formula  space group  system  method  remark  result
Li₁₅Si₄  I4̄3d  neutral native Si interstitial, supercell size: 38 atoms, chemical potential limit: Li-rich  r²SCAN  doubtful: it includes the strain energy of another functional's geometry  defect formation energy 1.38 eV
ZrTa2C3  P-3m1  (10-10) surface, 8.4 Å film  GGA-PBE  -  E_vac − E_F 4.45 eV
Y₃InO₆  Pc  -  r2SCAN+D3(BJ)  doubtful  hole conductivity effective mass (directional harmonic mean) 2.449 m0
Nb4TaVC2N4  Cm  -  MACE-MPA-0 (machine-learned potential)  -  mean atomic volume 10.8 Å3/atom
NiCu₅  C2/m  -  r²SCAN  -  DOS within ~0.2 eV of E_F 0.380 states/eV per atom
PtCu2  C2/m  (100) surface, 7.9 Å film  GGA-PBEsol  -  E_vac − E_F 4.94 eV
NiSi  -  (001)-oriented slab, around 8 angstroms thick, outermost silicon swapped out for germanium  r²SCAN  -  E_vac − E_F 4.64 eV
wurtzite-derived ZnSiN₂  -  -  optB88-vdW  doubtful: it includes the strain energy of another functional's geometry  formation energy -0.96 eV atom⁻¹